Computed values

Crystal  Case  Theory  Remark  Result
the reaction CH3OH* → CH2OH* + H* on Ir(211) precovered with 1.6 acac per nm²  1.82 nm² cell, acac: acetylacetonate  rev-vdW-DF2  the layer has a lower arrangement that the search missed; the layer rearranges into a higher form than its reference, and a lower one may exist; the search may have missed a lower arrangement of the layer  carbon-hydrogen distance in the activated complex (bond being broken) 1.39 Å; abs(ν_imag) at the TS, rigid slab 741 cm-1; net Bader charge on the adsorbate in the activated complex 0.09 e; ZPVE correction to the forward barrier height -0.15 eV
the reaction CHCHCHCHCC* + O* → CCHCHCHCC* + OH* on Rh(100)  -  rev-vdW-DF2  -  carbon-hydrogen distance in the activated complex (bond being broken) 1.39 Å; H-O bond length in the transition state (forming bond) 1.19 Å; abs(ν_imag) at the TS, rigid slab 1273 cm-1; net Bader charge on the adsorbate in the activated complex -1.22 e; ZPVE correction to the forward barrier height -0.11 eV
reaction RuCp2* → Ru(cyclo[CCHCHCHCH])(Cp)* + H* on Ru(0001) precovered with 7.5 CO per nm²  periodic surface cell of 1.59 square nanometres  rev-vdW-DF2  -  carbon-hydrogen distance in the activated complex (bond being broken) 1.59 Å; abs(ν_imag) at the TS, rigid slab 812 cm-1; net Bader charge on the adsorbate in the activated complex 0.18 e; ZPVE correction to the forward barrier height -0.17 eV